Within HSE06 on r2SCAN geometries, Si-site Zn impurity at the 30-degree Shockley partial dislocation in silicon [Fd-3m, No. 227] (Burgers vector 1/6⟨112⟩, line along ⟨110⟩, glide plane (111), core structure: glide set, with its core atoms paired along the line, one defect per 15.4 Å of line) (remark: the same calculation in r2SCAN missed its lab check) is found to have a segregation energy from the bulk (charge state -1) to the dislocation core (charge state 0), Fermi level at mid-gap, sign chosen so that positive means attraction of 0.88 eV, an E_b to the dislocation (q = 0, E_b > 0 attractive) of 1.23 eV, an E_b to the dislocation (q = -1, E_b > 0 attractive) of 0.81 eV and an E_b to the dislocation (q = -2, E_b > 0 attractive) of 0.47 eV.
Within r2SCAN on r2SCAN+rVV10 geometries, a surface O atom (bonded to Ti, and to Ti of the adsorbate; 0.4 Å above the adsorbate-free surface's top heavy atom) beside the adsorbed product of the step O-TiBr3* + H2O → O-TiBr2(OH)* + HBr (earlier: TiBr4 binds at O-H and loses Br as HBr) on anatase TiO2(001) hydroxylated to 4.7 terminal OH groups/nm² (coverage = 0.78/nm2) (remark: the real surface's full reconstruction is left out; the product may have lower forms) is found to have a ground-state QTAIM charge of O of -1.05 e and a Bader charge of O with the core hole (hole charge included) of -0.69 e.
An O_i center in vanadium disilicide [P6222, No. 180] (most stable position, O coordination: 2 Si + 2 V, O source: O2(g)) was studied in DFT-r2SCAN (remark: not checked against measurements), where its E_sol (no ZPE) equals 0.18 eV and its solution energy E_sol including zero-point energy equals 0.23 eV.
GaN:Hf (P63mc, [Hf] = 2.7×10²¹ cm⁻³, 6.25% of Ga sites) (non-SOC calculation, ordered array of neutral impurities, host at its undoped r2SCAN lattice constants) was studied in TASK on r2SCAN geometries (remark: the same calculation in HSE06 missed its lab check), where its calculated doping-induced band gap change between the host-like band edges equals 0.008 eV.
The band of the O-H stretch of OH bonded to Hf (the 3rd highest in wavenumber of 3 such; one mode per cell) at the reacting site before the step Hf-O-H* + InMe3 → Hf-O-InMe2* + CH4 (earlier: HfCl4 binds at O-H and loses Cl as HCl, then H2O replaces the grafted group's Cl with OH, releasing HCl (three times)) on hydroxylated α-cristobalite SiO2(101) (single silanols, 4.9 OH/nm²) (in-plane cell area of 1.6 nm²) was studied in rev-vdW-DF2 (remark: such values missed their lab check in r2SCAN+rVV10), where its vibrational frequency in the harmonic approximation equals 3683 cm⁻¹.
Within DFT-HSE06, Co on C's site in C [Fd-3m] (charge -2, spin 3/2, about Td symmetry, nucleus: Co with 4 C at 1.78 Å, part of the defect and with the most spin) (remark: transition-metal guests' couplings missed their lab check; the orbital term is left out, and may be large) is found to have a ⁵⁹Co principal hyperfine coupling constant (smallest in magnitude) of -56.4 MHz, an intermediate-magnitude principal value of the ⁵⁹Co hyperfine tensor of -56.4 MHz, a largest-magnitude principal value of the ⁵⁹Co hyperfine tensor of -56.4 MHz and a core-polarisation part of A_iso(⁵⁹Co) of -138 MHz.
the step SiH4* + Cl* → SiH3* + HCl* on Mo(321) with a preadsorbed Cl coverage of 7.2 nm⁻² (in-plane cell area 1.11 nm²) was studied in harmonic transition-state theory on r2SCAN+rVV10//rev-vdW-DF2 (remark: the same calculation in rev-vdW-DF2 missed its lab check on clean surfaces' barriers; the barrier may be far too high, as the path may not begin at the reactant's lowest pose; the layer rearranges into a higher form than its reference, and a lower one may exist; the path's real top is probably higher; a lower path, on which other bonds change too, may exist; only an estimate, as no saddle converged), where its log10 of the reverse rate constant in s⁻¹ at 300 °C, per site at unit coverages equals -11.8.
gaseous SiF(OMe) (name: fluoro(methoxo)silicon) was studied in G0W0@ωB97X-D3(BJ)//ωB97X-D3(BJ), where its electron binding energy of occupied level 1, numbered downward from the highest with degenerate levels taken together equals 10.2 eV, its electron binding energy of occupied level 2, numbered downward from the highest with degenerate levels taken together equals 12.0 eV, its electron binding energy of occupied level 3, numbered downward from the highest with degenerate levels taken together equals 12.4 eV, its electron binding energy of occupied level 4, numbered downward from the highest with degenerate levels taken together equals 15.2 eV, its electron binding energy of occupied level 5, numbered downward from the highest with degenerate levels taken together equals 15.6 eV and its electron binding energy of occupied level 6, numbered downward from the highest with degenerate levels taken together equals 16.3 eV.
Within DD-PBE0 on HSE06 geometries, La_Al–O_i in α-alumina (charge +1, spin 1/2, about C1 symmetry, nucleus: Al with 6 O at 1.77 to 1.96 Å, 1.78 Å from the atom with the most spin) is found to have an aluminum-27 nuclear quadrupole coupling eQV_zz/h of -9.49 MHz and a N↑ − N↓ in the atom's Voronoi cell of -0.004 electrons.
InAlP2 (P-4m2) with Ge on 3.12% of the In sites (3.4×10²⁰ cm⁻³) (ordered alloy, periodic array of neutral dopants, at the undoped r2SCAN lattice, no spin-orbit coupling) was studied in TASK on r2SCAN geometries (remark: not checked against measurements), where its calculated minority-spin in-gap impurity band centroid above the valence band edge equals 2.25 eV, its calculated lower edge of the minority-spin impurity band in the gap relative to the VBM equals 1.98 eV, its calculated E_top − E_VBM of the minority-spin in-gap impurity band equals 2.36 eV, its band filling of the minority-spin impurity states in the gap equals 3 %, its projection of the spin-down (minority) in-gap impurity band onto the Ge atom equals 27 % and its in-gap IB weight on the NN atoms of Ge (minority spin, ↓) equals 40 %.
Within rev-vdW-DF2, Sc in place of one Al atom 5.8 Å below the Al-terminated RuAl(100) surface (remark: this method missed its lab check on pure metals) is found to have a Sc-for-Al substitution energy vs. solid scandium and aluminum of 0.19 eV.
Within DFT-r2SCAN, an O atom (bonded to 1 In and 3 Zn; 2.95 Å from the defect) at an O vacancy (charge 0; the missing O was bonded to 1 In and 3 Zn; nearest metals Zn at 1.5 Å, Zn at 1.7 Å, Zn at 1.8 Å, In at 2.8 Å and In at 2.9 Å) in amorphous oxide of In and Zn in the atomic ratio 1:2 (remark: such values missed their lab check; a learned potential made the glass) is found to have a C_Q(¹⁷O) of 1.25 MHz and an asymmetry η_Q of the quadrupole coupling tensor of 0.10.
Ir on Zr's site in monoclinic ZrO2 [P21/c] (charge +1, spin 1, about C1 symmetry, nucleus: Ir with 6 O at 1.85 to 2.05 Å, part of the defect and with the most spin) was studied in DFT-HSE06 (remark: the ground state is unsure), where its N↑ − N↓ in the atom's Voronoi cell equals 1.264 electrons, its site-projected net spin of s character (PAW sphere) equals 0.076 electrons, its N_p↑ − N_p↓ in the atom's PAW sphere equals 0.010 electrons, its integrated d spin density inside the atomic PAW sphere equals 1.262 electrons and its f-electron spin density integrated over the atomic PAW sphere equals 0.001 electrons.
the gas-phase protolysis Pt(CH2CHCH2)2 + HI → Pt(CH2CHCH2)I + CH3CHCH2 was studied in PW6B95-D3(BJ)//ωB97X-D3(BJ) (remark: the same calculation in ωB97M-V missed its lab check on transition metals' reaction enthalpies), where its enthalpy change of the reaction at 298 K equals -59.9 kJ mol⁻¹.
Within DFT-r2SCAN, a H_i center in nickel monosilicide [Pnma, No. 62] (MnP-type structure, 96-site supercell) is found to have a net Bader charge of hydrogen of -0.27 e, a shortest H-Ni interatomic distance of 1.67 angstrom, a number of nearest neighbors of the H atom of 5, a relaxation volume of 3.1 Å3, a lowest principal component of the defect's elastic dipole of 2.1 eV and a second principal value P_2 of the elastic dipole tensor of 4.0 eV.
Within r2SCAN molecular dynamics, the recoil ejection of Hf from the surface of initially clean monoclinic HfO2(-111) with 0.8 S per nm² substituted for O (kick along the outward normal to the Hf atom, which has 5 Hf-O and 1 Hf-S bonds to the surface and lies 1.13 Å below the highest atom, 1.31 nm² cell at 0 K, one trajectory after a recoil of 17.93 eV, the departing fragment being the kicked atoms with any ligands that hung on them, less any that have broken away) is found to have a kinetic energy associated with the fragment's normal velocity at 13.46 fs of 15.80 eV, a kinetic energy associated with the fragment's normal velocity at 24.7 fs of 13.45 eV, a kinetic energy associated with the fragment's normal velocity at 39.48 fs of 10.83 eV, a kinetic energy associated with the fragment's normal velocity at 53.08 fs of 8.84 eV, a kinetic energy associated with the fragment's normal velocity at 70.91 fs of 5.96 eV and a kinetic energy associated with the fragment's normal velocity at 94.83 fs of 3.11 eV.